## single gas-phase pair of neutral Sr and Zr atoms, lowest electronic state found, relative to the separate atoms
scalar-relativistic r²SCAN results
remark: not checked against measurements; r2SCAN's free Zr atom has a configuration that isn't the lowest in CCSD(T)
V(r = 1.1 Å): 136.0 eV
V(r = 1.2 Å): 90.93 eV
V(r = 1.3 Å): 60.63 eV
V(r = 1.4 Å): 40.68 eV
V(r = 1.5 Å): 27.31 eV
V(r = 1.6 Å): 18.25 eV

## single gas-phase pair of neutral As and Rh atoms, lowest electronic state found, relative to the separate atoms
scalar-relativistic PBE0 results
remark: not checked against measurements
V(r = 0.7 Å): 683.8 eV
V(r = 0.8 Å): 419.7 eV
V(r = 0.9 Å): 263.5 eV
V(r = 1 Å): 165.5 eV
V(r = 1.1 Å): 102.3 eV
V(r = 1.2 Å): 62.23 eV

## the reaction CH3Cl* → CH3* + Cl* on Mo(111)
harmonic transition-state theory on optB88-vdW//rev-vdW-DF2 results
remark: the same calculation in rev-vdW-DF2 missed its lab check on barriers
log10 of the forward rate coefficient in s⁻¹ at 200 °C: 9.4
log10 of the forward rate coefficient in s⁻¹ at 300 °C: 9.9
log10 of the forward rate coefficient in s⁻¹ at 400 °C: 10.2
log₁₀(k_−1/s⁻¹), reverse step, per site with θ = 1 for each reacting adsorbate, T = 300 °C: -10.5
log10 of the reaction probability per incident gas molecule at 300 °C: -0.1

## Ta(CH3O)(NH3) adsorbed on N-terminated ε-TaN(10-11)
rev-vdW-DF2 results
remark: this method missed its lab check
ΔEf (vs. Ta(s), CH4(g), H2O(g), NH3(g), H2(g)): -1.29 eV

## HF(ads) on the mixed Ni–Si termination of NiSi(010) (unit cell edges b < a < c)
detailed balance with unit sticking on r²SCAN+rVV10//rev-vdW-DF2 results
remark: the same calculation in rev-vdW-DF2 missed its lab check on binding energies
log₁₀ of the desorption rate coefficient in s⁻¹ at 200 °C: 11.1
log₁₀ of the desorption rate coefficient in s⁻¹ at 300 °C: 11.5
log₁₀ of the desorption rate coefficient in s⁻¹ at 400 °C: 11.8

## amorphous hydrogenated silicon carbonitride (a-SiCN:H) containing 39 at.% hydrogen (Si36N22C28H54 model), reaction Si-C + H2 → Si-H + H-C of one molecule with one Si-C bond, at one 1.85 Å bond picked as typical, with the attacked Si bonded to 1 H, 1 N and 2 C, and the leaving C to 1 H and 3 Si at angles of 106°, 110° and 116° to the bond
rev-vdW-DF2 on r²SCAN+rVV10 geometries results
remark: the same calculation in r2SCAN+rVV10 missed its lab check on reaction energies; the glass is a bond-switching model
ΔEr with respect to the isolated gas molecule and the empty glass host (exothermic if < 0): 1.54 eV

## thermal ALD of Ni2Si on Ni-terminated δ-Ni2Si(100) (axes b < a < c) from NiCp2, then SiHCl3, then H2, doses: 10 Pa for 2 s then 100 Pa for 10 s then 100 Pa for 10 s, with 5 s purges
a mean-field microkinetic model on rev-vdW-DF2 (worse than guessing on published processes) results
remark: this model missed its lab check; the model has no sink for the precursor's carbon, so any that stays limits growth; some by-products' volatility is assumed; self-limited growth
net Ni loading per cycle at T = 200 °C: 1.1 atoms/nm²
net Si loading per cycle at T = 200 °C: 0.56 atoms/nm²
net Ni loading per cycle at T = 400 °C: 2.6 atoms/nm²
net Si loading per cycle at T = 400 °C: 1.3 atoms/nm²

## rhombohedrally stacked 3L-GaS in the AbbA BccB CaaC configuration, sites lettered from the bottom, anions in capitals
DFT (LDA) results
remark: not checked against measurements; the LDA lacks long-range dispersion
interlayer adhesion energy per interface: 8.47 meV Å⁻²

## MoOCl_ads → MoO_ads + Cl_ads on silicon-terminated Mo5Si3(110)
harmonic transition-state theory on rev-vdW-DF2 results
remark: this method missed its lab check on barriers; no saddle, and the path may rise further
log10 of the forward rate coefficient in s⁻¹ at 200 °C: 10.5
log10 of the forward rate coefficient in s⁻¹ at 300 °C: 10.9
log10 of the forward rate coefficient in s⁻¹ at 400 °C: 11.1
log₁₀(k_−1/s⁻¹), reverse step, per site with θ = 1 for each reacting adsorbate, T = 300 °C: 11.3

## amorphous InZnO_x (In/Zn = 1/1), O atom (bonded to 3 In and 1 Zn at 2.00 to 2.25 Å), defect-free, quenched sample 2
LAK on r²SCAN geometries results
remark: such values missed their lab check; a learned potential made the glass
oxygen-17 quadrupolar coupling C_Q: 2.27 MHz

## O vacancy near the interface of SiO2 deposited on the polar faces of GaN, 3.6 Å into the amorphous SiO2 from interface 1, the Ga face, (0001), of GaN against SiO2, at a site bonded to 2 Si, Fermi level at the VBM of GaN, against O2 molecules
HISS results
remark: one site in one model; a nearby site is lower; a lower state of another sort isn't counted; not converged with the cell's size; not checked against measurements
formation energy, charge state +2: 0.56 eV

## β-Si3N4 (space group P6_3/m), Tc atom occupying a Si lattice site, in its lowest form at each charge
hybrid DFT (HSE06) results
remark: the supercell may bias an open shell's anisotropy; not checked against measurements
lowest eigenvalue of the elastic dipole tensor in charge state 0 (positive for lattice expansion): 5.8 eV
intermediate principal elastic dipole component, charge 0 (sign convention: positive = expansive): 13.7 eV
P1 in the 0 charge state (elastic dipole principal values ordered P1 ≥ P2 ≥ P3, positive for dilatation of the crystal): 16.9 eV

## initially clean Ge(100)-p(2×2) with buckled dimers after adsorption of 12.5 O atoms per nm², 1.28 nm² cell
HSE06//r²SCAN+rVV10 results
remark: a rebuilt layer, which a real surface needn't reach; r2SCAN+rVV10 missed its lab check on level shifts
vacuum level offset between the modified and unmodified surfaces (modified minus unmodified), referenced to the bulk-like region of the slab: 0.23 eV

## hcp Ru(0001) / 2 atomic planes of hcp Ti(0001) / hcp Ru(0001) junction, listed from the bottom up, matched at 16:13:16 surface cells, strained by up to 1.5%, each crystal's close-packed rows turned from the last one's by 14° then 14°
DFT (r2SCAN) results
remark: this method missed its lab check; an idealized interface; a layer is distorted or partly rebuilt
Wad (Ti/upper Ru): 4.99 J/m^2

## pristine monoclinic HfO2(-111), ligand transfer O* + SOCl2 → O-SOCl* + Cl*, which hands Cl to a top Hf atom (originally bonded to 6 O), 1.31 nm² cell
HSE06-D3(BJ)//r²SCAN+rVV10 results
remark: not checked against measurements; the ligand ends on another atom
energy of the product relative to the separated reactants: -3.30 eV

## clean, 2×1-reconstructed (001) face of silicon, band of the Si-H stretch of SiH bonded to two Cl and Si (one mode per cell) at the reacting site after the step SiH2Cl2(g) → SiHCl2* + H* (at the two atoms of one dimer (bare Si and bare Si)), 2.4 nm² cell
DFT-PBEsol results
remark: the product may have lower forms
harmonic vibrational frequency: 2136 cm-1